DFT results

Task: estimate the PET-OMAD-S (machine-learned potential) result for SrCa8Bi6 (space group R-3).
Answer: energy of formation -0.88 eV/atom

Q: What does rVV10 give for I replacing Br (I_Br) in AuSe6Br2 (space group P-1) (substituted fraction x = 1/6) (remark: doubtful: the average over energy may be far from the value at the Fermi level itself, and can even change the other way)?
A: The density of states within about 0.4 eV of the Fermi level is 0.339 states/eV per atom.

Task: estimate the DFT-r2SCAN result for a neutral Bi-on-Pd antisite in PtPd3Bi8 (space group R-3) (24-atom cell, from the pure elements).
Answer: defect formation energy 1.63 eV

Q: What does r²SCAN+SOC give for neutral antisite Sr on the In sublattice (Sr_In) (site 1 of 3) in Sr2Ag3In4Sn (space group P-4m2) (30-atom simulation cell)?
A: The density of states within about 0.4 eV of the Fermi level is 0.409 states/eV per atom.

Q: What does DFT-PBEsol give for a (101)-oriented slab of TiHg (thickness ~14 Å, Cd replacing the outermost Hg atoms) (remark: doubtful)?
A: The net moment is 0.22 μB/atom.

Q: What does DFT-HSE06 give for neutral N in an interstitial position (N_i) in Sr8PtBi5 (space group I-4) (vs. pure elements, 28 atoms/cell) (remark: doubtful: it includes the strain energy of another functional's geometry)?
A: The defect formation energy is 0.14 eV.

Task: estimate the DFT-r2SCAN result for SnGe2As4 (space group P-42m).
Answer: lattice constant a 5.532 Å and lattice constant c 5.718 Å

Task: estimate the vdW-DF2 result for V4Cr3Mo2 (space group Cm).
Answer: energy of formation -0.07 eV/atom

Task: estimate the DFT-r2SCAN result for rhombohedral LN (space group R3c).
Answer: lattice constant a 5.137 Å and lattice constant c 13.89 Å
Measurements on it find a = 5.15, c = 13.863 Å (ferroelectric, single crystal, 298 K).

Q: What does r²SCAN+SOC give for the (100) face of Ta2InSe2S2 (space group Imm2) (6.8 Å thick film)?
A: The electron affinity is 4.42 eV.

Task: estimate the r²SCAN+SOC result for Sn replacing Ga (Sn_Ga) (site 1 of 3) in Ca2IrPd3Ga4 (space group C222) (substituted fraction x = 1/12).
Answer: density of states within about 0.4 eV of the Fermi level 0.413 states/eV per atom

Q: What does HISS give for the (11-20) face of BaVF6 (space group R-3m) (7.4 Å thick film)?
A: The electron affinity is 4.92 eV.